DFT results

We ran transition-state theory on rev-vdW-DF2//r2SCAN+rVV10 on bis(ethylbenzene)molybdenum adsorbed on a full inhibitor layer of bis(dimethylamino)dimethylsilane (bound by SiMe2(NMe2)2 → SiC6H17N2* + ½ H2; 2.0 per nm²), less one molecule per cell, on bare Mo(110) (1.54 nm² cell, gas at 10 Pa) (remark: not checked against measurements; a structure isn't fully relaxed; with estimated vibrations) and found that its lg θeq for molecular adsorption at 250 °C, with no reactions considered is 0.0.

When (tert-butyl)phosphine adsorbed on H/Si(100)-(2×1) at one H per dimer atom (in-plane cell area 1.18 nm², pressure of the gas 10 Pa) is calculated with transition-state theory on rev-vdW-DF2//r2SCAN+rVV10 (remark: not checked against measurements), the lg θeq for molecular adsorption at 250 °C, with no reactions considered is -9.7.

We ran transition-state theory on r2SCAN+rVV10 on MoCl5 adsorbed on a full inhibitor layer of methanethiol (bound by MeSH + OH* → CH3S* + H2O; 4.5 per nm²) on OH-terminated amorphous Al2O3 (7.2 OH nm⁻²) (in-plane cell area 1.11 nm², pressure of the gas 10 Pa) (remark: not checked against measurements; one patch of a glass that a learned potential made; the slab has a lower form; with estimated vibrations) and found that its lg θeq for molecular adsorption at 400 °C, with no reactions considered is -4.6.

When Mo(CO)6 adsorbed on a full inhibitor layer of trimethoxy(propyl)silane (bound by Si(nPr)(OMe)3 + H* → SiC5H13O2* + CH4O; 2.8 per nm²) on OH-terminated amorphous SiO2 (4.1 OH nm⁻²) (in-plane cell area 1.45 nm², pressure of the gas 10 Pa) is calculated with transition-state theory on optB88-vdW//r2SCAN+rVV10 (remark: not checked against measurements; one patch of a glass that a learned potential made; the slab has a lower form; with estimated vibrations), the lg θeq for molecular adsorption at 250 °C, with no reactions considered is -7.1.

When bis(cyclopentadienyl)dimethylhafnium adsorbed on AlN(0001) with three NH2 and one NH3 per four surface Al atoms (in-plane cell area 1.00 nm², pressure of the gas 10 Pa) is calculated with transition-state theory on HSE06-D3(BJ)//r2SCAN+rVV10 (remark: not checked against measurements; the polar slab has an unscreened field), the lg θeq for molecular adsorption at 250 °C, with no reactions considered is -7.0.

When (cyclopentadienyl)tris(dimethylamido)hafnium adsorbed on a full inhibitor layer of acetic acid (bound by AcOH + OH* → C2H3O2* + H2O; 6.7 per nm²) on amorphous HfO2 with 6.7 OH per nm² (1.19 nm² cell, gas at 10 Pa) is calculated with transition-state theory on rev-vdW-DF2//r2SCAN+rVV10 (remark: not checked against measurements; one patch of a glass that a learned potential made; with estimated vibrations), the lg θeq for molecular adsorption at 250 °C, with no reactions considered is -8.4.

We ran transition-state theory on rev-vdW-DF2//r2SCAN+rVV10 on Ge2H6 adsorbed on Cl-terminated Si0.5Ge0.5(100)-(2×1) (one Cl per dimer atom) (in-plane cell area 1.22 nm², pressure of the gas 10 Pa) (remark: not checked against measurements; a lower, reacted state exists; one random arrangement of the alloy) and found that its lg θeq for molecular adsorption at 250 °C, with no reactions considered is -9.9.

We ran transition-state theory on rev-vdW-DF2//r2SCAN+rVV10 on Mo(CO)6 adsorbed on a full inhibitor layer of thiophene (bound by thiophene → C4H4S*; 2.7 per nm²), less one molecule per cell, on clean (110) facet of W (in-plane cell area 1.48 nm², pressure of the gas 10 Pa) (remark: not checked against measurements; with estimated vibrations) and found that its lg θeq for molecular adsorption at 250 °C, with no reactions considered is -8.9.

We ran transition-state theory on optB88-vdW//r2SCAN+rVV10 on H2O adsorbed on a full inhibitor layer of pyridine (bound by pyridine → C5H4N* + ½ H2; 4.5 per nm²) on clean TiN(100) (in-plane cell area 1.78 nm², pressure of the gas 10 Pa) (remark: r2SCAN+rVV10 missed its lab check on layers' densities and losses) and found that its lg θeq for molecular adsorption at 250 °C, with no reactions considered is -4.2.

We ran transition-state theory on rev-vdW-DF2//r2SCAN+rVV10 on HfCl4 adsorbed on a full inhibitor layer of ethanol (bound by EtOH + OH* → C2H5O* + H2O; 4.1 per nm²) on amorphous TiO2 with 4.1 OH per nm² (1.46 nm² cell, gas at 10 Pa) (remark: not checked against measurements; one patch of a glass that a learned potential made; with estimated vibrations) and found that its lg θeq for molecular adsorption at 250 °C, with no reactions considered is -0.6.

When HfCl4 adsorbed on a full inhibitor layer of bis(dimethylamino)dimethylsilane (bound by SiMe2(NMe2)2 + 2 H* → SiC4H13N* + C2H7N; 2.0 per nm²) on a-WO3 surface (4.1 OH nm⁻²) representing the native oxide of tungsten (in-plane cell area 1.46 nm², pressure of the gas 10 Pa) is calculated with transition-state theory on ωB97M-V//r2SCAN+rVV10 (remark: not checked against measurements; one patch of a glass that a learned potential made; other bonds change too; with estimated vibrations), the lg θeq for molecular adsorption at 250 °C, with no reactions considered is -0.1.

When tetrakis(dimethylamido)hafnium adsorbed on a full inhibitor layer of butanethiol (bound by BuSH → C4H9S* + ½ H2; 5.7 per nm²), less one molecule per cell, on clean (0001) facet of Ru (in-plane cell area 1.57 nm², pressure of the gas 10 Pa) is calculated with transition-state theory on optB88-vdW//r2SCAN+rVV10 (remark: not checked against measurements; with estimated vibrations), the lg θeq for molecular adsorption at 250 °C, with no reactions considered is -7.1.

When bis(cyclopentadienyl)dimethylhafnium adsorbed on β-Si3N4(0001) surface terminated with 6.0 OH nm⁻² and 6.0 NH nm⁻² (in-plane cell area 1.50 nm², pressure of the gas 10 Pa) is calculated with transition-state theory on optB88-vdW//r2SCAN+rVV10 (remark: not checked against measurements; the slab has a lower form), the lg θeq for molecular adsorption at 250 °C, with no reactions considered is -7.0.

We ran transition-state theory on optB88-vdW//r2SCAN+rVV10 on acetic acid adsorbed on amorphous MoO3 with an OH density of 4.1 nm⁻², as a model of native Mo oxide (in-plane cell area 1.46 nm², pressure of the gas 10 Pa) (remark: not checked against measurements; one patch of a glass that a learned potential made) and found that its lg θeq for molecular adsorption at 250 °C, with no reactions considered is -2.9.

When HfCl4 adsorbed on a full inhibitor layer of aniline (bound by aniline → C6H6N* + ½ H2; 3.9 per nm²) on bare Cu(100) (1.01 nm² cell, gas at 10 Pa) is calculated with transition-state theory on r2SCAN+rVV10 (remark: not checked against measurements; with estimated vibrations), the lg θeq for molecular adsorption at 250 °C, with no reactions considered is -7.3.

When tetrakis(dimethylamido)hafnium adsorbed on NH2/OH/NH-terminated amorphous Si2N2O (1.7, 3.4 and 3.4 groups/nm², respectively) (in-plane cell area 1.18 nm², pressure of the gas 10 Pa) is calculated with transition-state theory on rev-vdW-DF2//r2SCAN+rVV10 (remark: not checked against measurements; crowded by its periodic images; one patch of a glass that a learned potential made; the adsorbed molecule has a nearly broken bond; the slab has a lower form), the lg θeq for molecular adsorption at 250 °C, with no reactions considered is -11.0.

When (ethylcyclopentadienyl)(pyrrolyl)ruthenium adsorbed on OH-terminated amorphous Ta2O5 (4.7 OH nm⁻²) (in-plane cell area 1.27 nm², pressure of the gas 10 Pa) is calculated with transition-state theory on r2SCAN+rVV10 (remark: not checked against measurements; one patch of a glass that a learned potential made; the slab has a lower form), the lg θeq for molecular adsorption at 250 °C, with no reactions considered is 0.0.

When SiH3Cl adsorbed on H/Ge(100)-(2×1) at one H per dimer atom (in-plane cell area 1.28 nm², pressure of the gas 10 Pa) is calculated with transition-state theory on HSE06-D3(BJ)//r2SCAN+rVV10 (remark: not checked against measurements), the lg θeq for molecular adsorption at 250 °C, with no reactions considered is -7.9.

We ran transition-state theory on r2SCAN+rVV10 on HfCl4 adsorbed on a full inhibitor layer of (dimethylamino)trimethylsilane (bound by SiMe3(NMe2) → SiC3H9* + C2H6N*; 1.3 per nm²), less one molecule per cell, on bare TiSi2(001) in the C54 phase (in-plane cell area 1.57 nm², pressure of the gas 10 Pa) (remark: not checked against measurements; the slab has a lower form; with estimated vibrations) and found that its lg θeq for molecular adsorption at 250 °C, with no reactions considered is 0.0.

We ran transition-state theory on rev-vdW-DF2//r2SCAN+rVV10 on MoO2Cl2 adsorbed on bare CoSi2(111), ending in a Si-Co-Si trilayer (1.10 nm² cell, gas at 10 Pa) (remark: not checked against measurements; the adsorbed molecule has a nearly broken bond) and found that its lg θeq for molecular adsorption at 250 °C, with no reactions considered is 0.0.

When (dimethylamino)trimethylsilane adsorbed on native-oxide model for ruthenium consisting of a disordered RuO2 layer on Ru(0001) with 3.8 OH per square nanometre (in-plane cell area 1.57 nm², pressure of the gas 10 Pa) is calculated with transition-state theory on rev-vdW-DF2//r2SCAN+rVV10 (remark: not checked against measurements; includes a change of the surface's moments; includes a rearrangement of the surface; its electronic state is in doubt; one patch of a glass that a learned potential made), the lg θeq for molecular adsorption at 250 °C, with no reactions considered is -4.3.

We ran transition-state theory on rev-vdW-DF2//r2SCAN+rVV10 on tricarbonyl(trimethylenemethane)ruthenium adsorbed on a full inhibitor layer of 3-hexyne (bound by hexyne + H* → C6H11*; 2.8 per nm²), less one molecule per cell, on Cu2O(100) surface bearing 5.6 bridging OH groups per nm², representing the native oxide of copper (in-plane cell area 1.43 nm², pressure of the gas 10 Pa) (remark: not checked against measurements; with estimated vibrations) and found that its lg θeq for molecular adsorption at 250 °C, with no reactions considered is -8.1.

When bis(ethylcyclopentadienyl)ruthenium adsorbed on a full inhibitor layer of trimethoxy(propyl)silane (bound by Si(nPr)(OMe)3 + H* → SiC5H13O2* + CH4O; 2.3 per nm²) on hydroxylated monoclinic ZrO2(-111), with 4.5 bridging OH per nm² (1.33 nm² cell, gas at 10 Pa) is calculated with transition-state theory on r2SCAN+rVV10 (remark: not checked against measurements; with estimated vibrations), the lg θeq for molecular adsorption at 250 °C, with no reactions considered is -8.6.